Simulation summary

1. GeSi2N4 (Pm), -2% biaxial strain in the (001) plane: PET-OMat-S (machine-learned potential) energy relative to the unstrained cell 11.94 meV/atom, mean in-plane stress, positive in tension -8.694 GPa
2. orthorhombic F$_{6}$Fe$_{2}$LiNa (Amm2), under uniaxial strain of -2% in the [001] direction: PET-OMat-S (machine-learned potential) (remark: doubtful: it relaxed to a cell whose proportions differ from the given one's by over 8%) energy relative to the unstrained cell 0.924 meV/atom, uniaxial stress, positive in tension -1.240 GPa
3. δ′-Ti2N (I41/amd), -1.6% biaxial strain in the (001) plane: GFN1-xTB (tight binding) energy relative to the unstrained cell 4.172 meV/atom, mean in-plane stress, positive in tension -3.880 GPa
4. 1T-HfSe2 (P-3m1), -1.5% biaxial strain in the (0001) plane, other dimensions held: CHGNet 0.3.0+D3(BJ) (machine-learned potential) energy relative to the unstrained cell 3.128 meV/atom, mean in-plane stress, positive in tension -1.436 GPa